Simulation summary

Crystal, Space group, Functional, Remark, Energy relative to the Cm structure [meV/atom]
ordered Mg0.5Zn0.5O, No. 156, MACE-MPA-0 (machine-learned potential), -, -1.47
ordered ZnS0.5Se0.5, No. 160, LDA, doubtful: it includes the strain energy of another functional's geometry, -1.88
SrSnSe2, Pmc21, vdW-DF, -, 4.75
K2TaNbO6, Fm-3m, r2SCAN, -, 3.75